{"formula": "BaO", "sg": "#194", "case": "(10-10)-oriented surface, 15.6-Å-thick slab", "xc": "r²SCAN+D3(BJ)-ATM", "conduction band minimum below the vacuum level [eV]": 0.81, "experimental value": "BaO (Fm-3m): electron affinity 0.57 eV"}
{"formula": "Hf2SnS6", "sg": "#162", "case": "2D slab, 3 layers thick", "xc": "r²SCAN+rVV10", "conduction band minimum below the vacuum level [eV]": 5.79}